Simulation summary

* AgLi2TaTe4 (I222, No. 23): r²SCAN+rVV10 energy of formation -0.56 eV per atom
* IrSiZr (Pnma, No. 62): PBE theoretical band gap 0.00 eV [experimental value: band gap 0 eV (C37 (Co2Si type), a metal, no gap)]
* WMoC (P31m): r2SCAN bulk modulus 333 GPa
* LaPbPt2 (P63/mmc, No. 194): r2SCAN density 13.38 g/cm³, cohesive energy 5.36 eV/atom, states at Fermi level 0.51 per eV per atom
* B11Ni2Ta2Ti3 (Imm2, No. 44): r2SCAN shear modulus 162 GPa, Young's modulus 404 GPa
* BrLa2Os2 (R-3m, No. 166): PBE net moment 0.00 μB per atom
* CdPtSn2O6 (Cmmm): HSE06 theoretical least direct gap 1.52 eV, density 8.51 g/cm³, energy above competing phases 17 meV/atom
* GdGe2Ir2 (P4/nmm, No. 129): r2SCAN bulk modulus 173 GPa
* As2MnO2Th2 (P-4m2, No. 115): r2SCAN theoretical band gap 0.76 eV
* LiTlHfSe3 (Cmcm): r2SCAN density 7.09 g/cm³, energy above competing phases 29 meV/atom, cohesive energy 4.19 eV/atom
* Hf2Pt2Sn (P4/mbm, No. 127): PBE density 14.67 g/cm³, cohesive energy 6.32 eV/atom, states at Fermi level 0.43 per eV per atom
* BeO6V2 (C2, No. 5): r2SCAN volume 11.7 Å³ per atom